Computed values

Yttrium-site europium (Eu_{Y}) in Ba1 F5 Y1 (No. 15) (1-in-4 replacement) was studied in PBEsol+SOC, where its net spin magnetic moment per cell equals 5.955 μ_B, its largest local spin magnetic moment μ_spin equals 5.862 μ_B and its magnitude of the largest atomic orbital magnetic moment equals 1.310 μ_B.
Aluminum-site silicon (Si_{Al}) in Al1 Cr5 (No. 65) (1-in-4 replacement) was studied in vdW-DF2 (remark: doubtful: the moment doesn't fit the electron count, so bands are partly filled on this k-mesh), where its net spin magnetic moment per cell equals 10.43 μ_B and its largest local spin magnetic moment μ_spin equals 1.742 μ_B.
A (100) surface slab of Ge1 Ir1 La1 N1 (≈10-Å-thick layer with the outermost Ir substituted by Co, indices in the ordered crystal's lattice basis) was studied in HSE06, where its calculated electronic band gap equals 0.0 eV.
Au1 Fe1 Sb4 (No. 10) was studied in PBEsol, where its lowest q = 0 optical phonon frequency ν_opt (minus sign if imaginary) equals 79.57 1/cm.
The (110) surface of TiCoAl (Cmcm) (10.9 Å film) was studied in optB86b-vdW, where its density of states N(E) averaged over approximately E_F ± 0.2 eV equals 0.955 states/eV per atom.
A neutral Fe vacancy in ScRuFe2C (P4/mmm) (30-atom cell) was studied in r2SCAN, where its average displacement of first-nearest-neighbor atoms away from the defect site equals -0.154 Å and its largest atomic shift in the host crystal equals 0.244 Å.
Within r²SCAN+rVV10, a neutral S-on-Sn antisite in Sn3PtS7Te (R3m) (24-atom cell, from the pure elements) (remark: doubtful: it includes the strain energy of another functional's geometry) is found to have a ΔE_f of 2.8 eV.
The (010) surface of Li2TaO3 (C2/m) (13.2 Å film) was studied in HSE06, where its electron affinity (EA) equals 2.4 eV.
Within HISS, the (001) surface of K4InBr5 (I4/m) (9.8 Å film) is found to have an ionization potential (IP) of 5.8 eV.
Within r2SCAN, the (100) face of Cr2 O8 Sc1 Y1 (No. 119) (film 6.9 angstroms in thickness) is found to have a surface energy σ of 0.6 J m-2.
A 2D slab of Ca1 Cl2 O4 (No. 68) (2 layers thick) was studied in HISS, where its CBM effective mass equals 0.96 m0.
Within LDA, a neutral vacancy on the gallium sublattice (V_{Ga}) (site 2 of 2) in As7 Ga2 In5 (No. 160) (42 atoms per supercell) (remark: doubtful: the moment doesn't fit the electron count, so bands are partly filled on this k-mesh) is found to have a net spin magnetic moment per cell of 1.18 μ_B and a largest local spin magnetic moment μ_spin of 0.318 μ_B.